Computed values

At the r2SCAN+U shifted to the HSE06 gap level, CeBr2Cl (P2_1/m) shows a direct-transition absorption onset at α = 1 × 10⁴ cm⁻¹ of 4.50 eV, a computed offset of the absorption onset above the band gap of 0.04 eV, a direct-transition absorption onset at α = 10 × 10⁴ cm⁻¹ of 6.11 eV, an α_direct at λ = 589 nm of 0.00 per μm and a maximum theoretical PV efficiency for a 0.5-micrometer-thick absorber (direct absorption only) of 0.0 %.
At the r2SCAN+rVV10 level, MgInF3 (C2/m) shows a 11 component of the elastic stiffness tensor in Voigt notation of 53.3 GPa, a 12 component of the elastic stiffness tensor in Voigt notation of 16.9 GPa, a 13 component of the elastic stiffness tensor in Voigt notation of 5.2 GPa, a 22 component of the elastic stiffness tensor in Voigt notation of 100 GPa, a 23 component of the elastic stiffness tensor in Voigt notation of 17.9 GPa and a 33 component of the elastic stiffness tensor in Voigt notation of 29.2 GPa.
At the DFT-r2SCAN level, CaAg2Sn (Fm-3m) shows a 11 component of the elastic stiffness tensor in Voigt notation of 73.1 GPa, a 12 component of the elastic stiffness tensor in Voigt notation of 60.0 GPa and a 44 component of the elastic stiffness tensor in Voigt notation of 38.4 GPa.
According to DFT-HSE06, Ba2LaTi3O9 (Cmmm) has a computed spin-resolved band gap (one channel) of 4.07 eV.
At the DFT-r2SCAN level, CaAg4F6 (P1) shows a mean atomic volume of 14.4 Å³/atom.
According to r2SCAN+rVV10, Bi2IrSe4Cl (C2/m) has a dNN(Ir–Se) of 2.51 Å, a dNN(Bi–Se) of 2.78 Å and a dNN(Bi–Cl) of 3.06 Å.
According to r2SCAN+U, KGeWO5 (C2/c) has a DOS effective mass md* of the conduction band of 2.7 m_e, an effective density of states in the conduction band at 300 K of 1.1e+20 per cm³, a separation between the lowest conduction band and the next one of the same spin of 0.06 eV, an effective mass (holes) of 6.2 m_e, a valence-band density-of-states effective mass of 8.2 m_e and a VB effective density of states at 300 K of 5.9e+20 per cm³.
At the DFT-r2SCAN level, La2ScCu2 (P4/mbm) shows an imaginary dielectric function ε2 (interband only) at 3 eV of 10 and an imaginary dielectric function ε2 (interband only) at 5 eV of 4.5.
At the r2SCAN+rVV10 level, trigonal trimagnesium dibismuthide shows an E_hull of 0.0 meV atom⁻¹, a cohesive energy per atom of 2.42 eV atom⁻¹, a mass per unit volume of 5.91 g/cm^3 and an E_form (SOC) of -0.283 eV atom⁻¹. In the lab, Mg3Bi2 (P-3m1) shows a density of 5.94 g/cm³ (hexagonal) and a formation enthalpy of -30.3 kcal/mol, or -0.263 eV/atom (298 K).
According to DFT-r2SCAN, EuYNi2Ge4 (Amm2) has an electron occupation of the 3d subshell per nickel atom of 8.9, a centroid of the occupied Ni 3d PDOS (EF = 0) of -2.34 eV, an electron occupation of the 4s subshell per germanium atom of 1.3, a centroid of the occupied Ge 4s PDOS (EF = 0) of -9.08 eV, an electron occupation of the 4p subshell per germanium atom of 2.9 and a centroid of the occupied Ge 4p PDOS (EF = 0) of -3.40 eV.
At the DFT-r2SCAN level, ScCoB4 (Pbam) (remark: metallic, and in good metals electrons carry most of the heat) shows a κe at 300 K (Wiedemann–Franz, PBEsol) of 21 W m-1 K-1, a ratio of bulk modulus to shear modulus of 1.27, a longitudinal acoustic velocity of 10.1 km/s, a shear sound velocity of 6.24 km/s, a mean sound speed of 6.88 km/s, a Debye temperature (ΘD) of 1002 K and an amorphous limit of the lattice thermal conductivity of 3.0 W m-1 K-1.
According to r2SCAN + SOC, LaAcS4 (Cm) has a spin-orbit-induced spin splitting in the valence band of 1 meV, an energy separation of the spin-split conduction bands of 0.00 meV and a conduction-band spin-splitting coefficient α of 0.06 eV Å.
At the DFT-r2SCAN level, Pd7B3 (P6_3mc) shows a volume-normalized absorption cross section of a small nanosphere in water (400–700 nm) of 19 μm²/μm³ and a volume-normalized absorption cross section of a small nanosphere in water (700–1350 nm) of 5.4 μm²/μm³.
According to DFT-r2SCAN, ZnMnSeS (R3m) has an effective mass of conduction electrons within the a–b plane of 0.95 m_e and an electron effective mass along c of 1.4 m_e.
At the DFT-r2SCAN level, KCu(HSeO3)2Cl (P2/c) shows an enthalpy of formation of -1.08 eV atom⁻¹.
According to DFT-r2SCAN, La3Ru2In3 (C2/m) has an imaginary dielectric function ε2 (interband only) at 3 eV of 14 and an imaginary dielectric function ε2 (interband only) at 5 eV of 8.1.